DFT results

[GGA-PBEsol] Hg2Zn6Se5STe2 in P1, far pair (remark: doubtful: the reference from which the result counts may be unsound): energy change ΔE on forming the pair from isolated defects = -0.101 eV
[HSE06 hybrid DFT] Al27Cu2Ni16 in R3m, long dopant–dopant distance (remark: doubtful: it includes the strain energy of another functional's geometry): energy change ΔE on forming the pair from isolated defects = 0.009 eV
[HSE06 hybrid DFT] CaPb7Se8 in P4/mmm, long dopant–dopant distance (remark: doubtful: it includes the strain energy of another functional's geometry): energy change ΔE on forming the pair from isolated defects = -0.035 eV
[HISS] WSi5C5N in P1, close dopant pair (remark: doubtful: it includes the strain energy of another functional's geometry): energy change ΔE on forming the pair from isolated defects = 0.070 eV
[GGA-PBEsol] BeZn8Te9 in Cm, close pair: energy change ΔE on forming the pair from isolated defects = -0.004 eV
[WC] NbGa5Se9 in P1, close dopant pair (remark: doubtful: it includes the strain energy of another functional's geometry): energy change ΔE on forming the pair from isolated defects = -1.609 eV
[HISS] CuPd7Ag10 in P-1, close dopant pair (remark: doubtful: it includes the strain energy of another functional's geometry): energy change ΔE on forming the pair from isolated defects = 0.099 eV
[HSE06 hybrid DFT] Ti8Ta2Al4C5Cl in Pm, close dopant pair (remark: doubtful: it includes the strain energy of another functional's geometry): energy change ΔE on forming the pair from isolated defects = 0.132 eV
[GGA-PBEsol] Mg7AlPt4 in C2/m, close dopant pair (remark: doubtful): energy change ΔE on forming the pair from isolated defects = -0.084 eV
[vdW-DF3-opt2] In2B25P27 in I-4m2, pair arrangement: intermediate (remark: doubtful: it includes the strain energy of another functional's geometry): energy change ΔE on forming the pair from isolated defects = -0.773 eV
[HSE06 hybrid DFT] Co3CuAu5In6 in Cm, long dopant–dopant distance (remark: doubtful: it includes the strain energy of another functional's geometry): energy change ΔE on forming the pair from isolated defects = -0.781 eV
[GGA-PBEsol] Mg7CuSi4 in Cm, pair arrangement: intermediate (remark: doubtful: the reference from which the result counts may be unsound): energy change ΔE on forming the pair from isolated defects = 0.682 eV
[MACE-MPA-0 (machine-learned potential)] ErPb7S8 in I4/mmm, long dopant–dopant distance: energy change ΔE on forming the pair from isolated defects = 0.769 eV
[MACE-MPA-0 (machine-learned potential)] Pt3BSi8P6 in P1, close dopant pair: energy change ΔE on forming the pair from isolated defects = 0.192 eV
[r²SCAN+D3(BJ)] Na2ZrGe2SO6 in P1, far pair (remark: doubtful: the reference from which the result counts may be unsound): energy change ΔE on forming the pair from isolated defects = 0.514 eV
[HSE06 hybrid DFT] Mg9CdAu6 in P-31m, far pair (remark: doubtful: it includes the strain energy of another functional's geometry): energy change ΔE on forming the pair from isolated defects = -0.016 eV
[r²SCAN+SOC] Cd9Hg6Te2Se13 in Cm, close dopant pair (remark: doubtful: it includes the strain energy of another functional's geometry): energy change ΔE on forming the pair from isolated defects = -0.084 eV
[HSE06 hybrid DFT] Hf4PtAu7Al4 in Imm2, middle pair (remark: doubtful: it includes the strain energy of another functional's geometry): energy change ΔE on forming the pair from isolated defects = 0.178 eV
[EAM (force field)] FeCo11Ni3Cu3 in P3, long dopant–dopant distance: energy change ΔE on forming the pair from isolated defects = -0.009 eV
[HSE06 hybrid DFT] Zn25Cd2 in C2/m, close dopant pair (remark: doubtful: it includes the strain energy of another functional's geometry): energy change ΔE on forming the pair from isolated defects = 0.031 eV
[r2SCAN meta-GGA] Sc6Al2PO11 in P1, long dopant–dopant distance (remark: doubtful: the reference from which the result counts may be unsound): energy change ΔE on forming the pair from isolated defects = 0.113 eV
[r²SCAN+D4] Ba4Mg2AsO5 in C2, close dopant pair (remark: doubtful: it includes the strain energy of another functional's geometry): energy change ΔE on forming the pair from isolated defects = -3.624 eV
[PET-OMat-S (machine-learned potential)] Ta4Co7IrAl4 in Fd-3m, long dopant–dopant distance: energy change ΔE on forming the pair from isolated defects = 0.020 eV
[GGA-PBEsol] Rh4LiSn7 in P1, pair arrangement: intermediate (remark: doubtful: the cell, or its vacuum, may be too small for this result): energy change ΔE on forming the pair from isolated defects = 0.074 eV